## the aqueous equilibrium C3H11N2⁺ ⇌ C3H10N2 + H⁺, ligand, in any protonation state: 1,3-diaminopropane
r²SCAN-D4/SMD//B3LYP-D4 with no outer waters and a literature proton hydration energy results
remark: the same calculation in ωB97M-V/SMD missed its lab check; the method's mean absolute error on like measurements is 3.4 log units
pKa value at 25 °C: 11.5

## interstitial H near the interface of amorphous HfO2 on amorphous InGa3Zn2O8, 1.9 Å into the amorphous InGa3Zn2O8 from interface 2, bonded to 1 O at charge +1, bonded to 1 In at charge -1
HSE06 results
remark: one site in one model; one charge is only metastable; the glass itself may hold the carrier; includes a wider rearrangement of the stack; this method missed its lab check
defect level (+1/-1) above E$_{V}$ of a-InGa$_{3}$Zn$_{2}$O$_{8}$: 3.77 eV
conduction band minimum of amorphous InGa$_{3}$Zn$_{2}$O$_{8}$ minus the (+1/-1) charge transition level: -0.91 eV
defect level (+1/-1) above E$_{V}$ of a-HfO$_{2}$: 3.64 eV
conduction band minimum of amorphous HfO$_{2}$ minus the (+1/-1) charge transition level: 1.91 eV

## hydrogenated amorphous SiC with 42 atomic percent hydrogen (simulated as Si$_{40}$C$_{44}$H$_{60}$), one H2O molecule, most stable site in a single supercell, center 2.45 Å from the nearest unperturbed host atom, shortest guest–host distance d(H–H) = 1.74 Å, static
r²SCAN+rVV10 results
remark: the glass is a bond-switching model
total Bader charge of the molecule: -0.03 e
internuclear distance of the longest bond in the molecule: 0.973 Å
Δr$_{max}$ of the host atoms: 0.17 Å
strain energy of the glass network: 0.07 eV

## O at an interstitial site in a-In$_{2}$O$_{3}$, site that at defect charge 0 hosts a peroxo group, with three O–In bonds of 2.22, 2.28 and 2.34 Å from one O and two of 2.15 and 2.51 Å from the other
DD-PBE0 results
remark: a learned potential made the glass; not checked against measurements, and a related check on crystals missed; one site in one model
transition level (0/2−) below E$_{c}$: 0.68 eV
transition level (0/2−) above E$_{v}$: 1.93 eV

## one Zn atom on free-standing monolayer h-BN with a divacancy
rev-vdW-DF2 on r²SCAN+rVV10 geometries results
remark: the same calculation in r2SCAN+rVV10 missed its lab check
E$_{bind}$ at the most favourable binding site, free-atom reference, positive when bound: 4.88 eV
energy relative to an adatom on the pristine sheet at its deepest site: -4.76 eV

## diamond-cubic Ge [#227], point defect Li$_\text{Ge}$, relaxed off-site Li, interstitial–vacancy-like configuration, defect charge -3, excluding scattering by free electrons and holes
HSE06 (partly with r²SCAN force constants) + T-matrix and Boltzmann transport results
remark: the same calculation in r2SCAN missed its lab check on dopants that give free carriers; rough, as it's largely extrapolated to long waves; rough, as its electronic state depends on the k-points; rough, as an atom is too loosely held to be harmonic
κ$_{lat}$(300 K) at a defect concentration of 1×10²¹ cm⁻³: 7.76 W m-1 K-1

## InGaZnO4 [P2/m], interstitial Ga, Ga and Zn ordered in rows, charge +2, spin 1/2, about Cs symmetry, nucleus: Ga with 4 O at 1.86 to 1.93 Å and 1 In at 2.47 Å, part of the defect, 2.47 Å from the atom with the most spin
DD-PBE0 on HSE06 geometries results
remark: this charge is never the stable one
C$_{Q}$(⁶⁹Ga): -19.2 MHz
site spin magnetisation (Voronoi-cell integration): 0.158 electrons

## hydroxylated alpha-phase Al$_{2}$O$_{3}$ (0001) with 15.3 × 10¹⁴ bridging OH groups per cm², C atom (bonded to 3 H and C; one of 8 alike) of intact adsorbed Hf(OiPr)4, coverage 0.73 × 10¹⁴ cm⁻²
r²SCAN+rVV10 results
C–H bond length: 1.09 Å
bond length d(C-C): 1.52 Å
height relative to the topmost heavy atom of the surface before adsorption: 3.1 Å

## amorphous In-Ga-O with In:Ga = 1:1, O atom (bonded to 1 In and 2 Ga; 3.67 Å from the defect) at an O vacancy (charge 0; the missing O was bonded to 1 In and 2 Ga; nearest metals Ga at 1.6 Å, In at 1.6 Å, Ga at 2.7 Å, Ga at 3.0 Å and In at 3.2 Å)
r²SCAN results
remark: not checked against measurements; a learned potential made the glass; with the core hole its sign may differ
initial-state O 1s core-level shift (CLS) from the mean O binding energy in the defect-free film: 0.10 eV
defect-induced initial-state shift in the O 1s binding energy of the same atom: 0.02 eV

## amorphous indium gallium zinc oxide with an atomic ratio of In:Ga:Zn = 1:1:2, Zn atom (bonded to 3 O; 3.07 Å from the defect) at an O vacancy (charge +2; the missing O was bonded to 1 In and 2 Ga; nearest metals In at 2.2 Å, Ga at 3.0 Å, Ga at 3.0 Å, Zn at 3.1 Å and Ga at 3.4 Å)
r²SCAN results
remark: such values missed their lab check; a learned potential made the glass
⁶⁷Zn quadrupole coupling constant (C_Q): 53.0 MHz
quadrupolar asymmetry parameter η$_{Q}$: 0.16

## interstitial B at the Σ9 (221)[1-10] symmetric tilt grain boundary in fluorite CoSi2, 0.79 solute atoms per nm²
RPBE results
remark: not checked against measurements
energy of segregation from the same kind of site in bulk CoSi$_{2}$ to the most stable site (negative if bound): -1.31 eV

## gaseous Cu(OH)(Me-amd), name: (N,N'-dimethylacetamidinato)(hydroxo)copper
ωB97X-D3(BJ) results
ZPE: 3.931 eV